DFT results

* amorphous In2O3, O atom (bonded to 3 In; 2.98 Å from the defect) at an O vacancy holding two H (charge +2; as one H on metal and a hydroxyl; the missing O was bonded to 4 In; nearest metals In at 2.0 Å, In at 2.1 Å, In at 2.7 Å, In at 2.8 Å and In at 3.8 Å): LAK on r²SCAN geometries (remark: such values missed their lab check; a learned potential made the glass) nuclear quadrupole coupling constant C_Q of ¹⁷O 4.63 MHz
* amorphous In-Ga-Zn oxide (In:Ga:Zn = 1:3:2), O atom (bonded to 1 In, 1 Ga and 1 Zn; 3.29 Å from the defect) at interstitial H (charge +1; as a hydroxyl; nearest metals Zn at 2.4 Å, Ga at 2.4 Å, In at 2.7 Å, Zn at 3.1 Å and In at 3.1 Å): HSE06 on r²SCAN geometries (remark: such values missed their lab check; a learned potential made the glass) nuclear quadrupole coupling constant C_Q of ¹⁷O 5.65 MHz
* amorphous phase of In-Ga-Zn-O with 2:1:1 cation stoichiometry, O atom (bonded to 2 Ga and 1 Zn at 1.84 to 1.97 Å), non-defective cell, melt-quench realization 1: r²SCAN with semicore states (remark: such values missed their lab check; a learned potential made the glass) nuclear quadrupole coupling constant C_Q of ¹⁷O 3.81 MHz
* amorphous In-Ga-Zn oxide (In:Ga:Zn = 5:1:3), O atom (bonded to 2 In, 1 Ga and 1 Zn at 1.87 to 2.43 Å), defect-free, quenched sample 2: LAK on r²SCAN geometries (remark: such values missed their lab check; a learned potential made the glass) nuclear quadrupole coupling constant C_Q of ¹⁷O 1.77 MHz
* amorphous Ga-Zn mixed oxide with a molar Ga-to-Zn ratio of 5:1, O atom (bonded to 3 Ga; 3.44 Å from the defect) at an O vacancy holding one H (charge -1; as H on metal; the missing O was bonded to 3 Ga; nearest metals Ga at 1.6 Å, Ga at 1.8 Å, Ga at 2.1 Å, Ga at 3.4 Å and Ga at 3.4 Å): LAK on r²SCAN geometries (remark: such values missed their lab check; a learned potential made the glass; metals trap two of the electrons, and in HSE06 such forms are almost never as stable as charge +1) nuclear quadrupole coupling constant C_Q of ¹⁷O 5.59 MHz
* a-InGaZnO4 cooled at a rate of 3 × 10¹² K/s, O atom (bonded to 1 Ga and 2 Zn; 2.87 Å from the defect) at an O vacancy holding one H (charge +1; as H on metal; the missing O was bonded to 1 Ga and 3 Zn; nearest metals Ga at 1.8 Å, Zn at 1.9 Å, Zn at 2.9 Å, Zn at 3.1 Å and Ga at 3.3 Å): r2SCAN (remark: such values missed their lab check; a learned potential made the glass; includes a lasting rearrangement of the glass) nuclear quadrupole coupling constant C_Q of ¹⁷O 5.31 MHz, electric-field-gradient (EFG) asymmetry η 0.66
* amorphous In-Ga-Zn oxide (In:Ga:Zn = 2:1:2), O atom (bonded to 2 In and 1 Ga; 3.20 Å from the defect) at interstitial H (charge -1; as a hydroxyl; nearest metals Zn at 2.6 Å, In at 2.7 Å, In at 2.7 Å, In at 2.8 Å and Zn at 3.0 Å): HSE06 on r²SCAN geometries (remark: such values missed their lab check; a learned potential made the glass; metals trap two of the electrons, and in HSE06 such forms are almost never as stable as charge +1; includes a lasting rearrangement of the glass) nuclear quadrupole coupling constant C_Q of ¹⁷O 5.57 MHz
* amorphous phase of In-Ga-Zn-O with 1:1:2 cation stoichiometry, O atom (bonded to 1 Ga and 3 Zn at 1.86 to 2.02 Å), non-defective cell, melt-quench realization 5: HSE06 on r²SCAN geometries (remark: such values missed their lab check; a learned potential made the glass) nuclear quadrupole coupling constant C_Q of ¹⁷O 3.05 MHz
* amorphous In-Ga oxide (In:Ga = 1:2), O atom (bonded to 2 In and 2 Ga at 1.98 to 2.22 Å), defect-free, quenched sample 2: HSE06 on r²SCAN geometries (remark: such values missed their lab check; a learned potential made the glass) nuclear quadrupole coupling constant C_Q of ¹⁷O -1.98 MHz
* amorphous phase of In-Ga-Zn-O with 2:3:1 cation stoichiometry, O atom (of a hydroxyl; neighbours Ga at 1.93 Å (which has 4 O), In at 2.17 Å (6 O); H at 0.986 Å; 0.99 Å from the defect) at interstitial H (charge -1; as a hydroxyl; nearest metals Ga at 2.4 Å, In at 2.6 Å, Ga at 2.6 Å, In at 3.0 Å and Zn at 3.1 Å): r2SCAN (remark: such values missed their lab check; a learned potential made the glass; metals trap two of the electrons, and in HSE06 such forms are almost never as stable as charge +1) nuclear quadrupole coupling constant C_Q of ¹⁷O 6.88 MHz, electric-field-gradient (EFG) asymmetry η 0.38
* amorphous phase of In-Ga-Zn-O with 1:3:6 cation stoichiometry, O atom (bonded to 3 Zn at 1.89 to 1.92 Å), non-defective cell, melt-quench realization 3: r²SCAN with semicore states (remark: such values missed their lab check; a learned potential made the glass) nuclear quadrupole coupling constant C_Q of ¹⁷O 2.93 MHz
* amorphous Ga2O3, O atom (bonded to 4 Ga at 1.93 to 2.30 Å), defect-free, quenched sample 1: r2SCAN (remark: such values missed their lab check; a learned potential made the glass) nuclear quadrupole coupling constant C_Q of ¹⁷O -4.05 MHz, electric-field-gradient (EFG) asymmetry η 0.62
* amorphous phase of In-Ga-Zn-O with 1:1:4 cation stoichiometry, O atom (bonded to 1 In, 1 Ga and 1 Zn at 1.83 to 2.22 Å), non-defective cell, melt-quench realization 4: r²SCAN with semicore states (remark: such values missed their lab check; a learned potential made the glass) nuclear quadrupole coupling constant C_Q of ¹⁷O 4.90 MHz
* amorphous Ga-Zn mixed oxide with a molar Ga-to-Zn ratio of 1:1, O atom (bonded to 2 Ga and 1 Zn; 3.69 Å from the defect) at interstitial H (charge -1; as H on metal; nearest metals Zn at 1.6 Å, Ga at 2.2 Å, Ga at 2.4 Å, Ga at 2.9 Å and Ga at 3.0 Å): HSE06 on r²SCAN geometries (remark: such values missed their lab check; a learned potential made the glass; usually not the lowest form at this charge) nuclear quadrupole coupling constant C_Q of ¹⁷O 5.27 MHz
* amorphous phase of In-Ga-Zn-O with 1:2:1 cation stoichiometry, O atom (bonded to 1 In and 3 Ga; to 2 In and 2 Ga without the defect; 2.14 Å from the defect) at an O vacancy (charge +2; the missing O was bonded to 1 In and 2 Ga; nearest metals In at 1.8 Å, Ga at 1.9 Å, Ga at 2.2 Å, Ga at 3.5 Å and Zn at 3.7 Å): r2SCAN (remark: such values missed their lab check; a learned potential made the glass; includes a lasting rearrangement of the glass) nuclear quadrupole coupling constant C_Q of ¹⁷O 3.08 MHz, electric-field-gradient (EFG) asymmetry η 0.66
* amorphous phase of In-Ga-Zn-O with 4:1:1 cation stoichiometry, O atom (bonded to 4 In; 2.94 Å from the defect) at an O vacancy holding two H (charge +2; as one H on metal and a hydroxyl; the missing O was bonded to 3 In and 1 Zn; nearest metals Zn at 1.9 Å, In at 2.1 Å, In at 2.2 Å, In at 2.4 Å and In at 3.6 Å): HSE06 on r²SCAN geometries (remark: such values missed their lab check; a learned potential made the glass) nuclear quadrupole coupling constant C_Q of ¹⁷O 1.92 MHz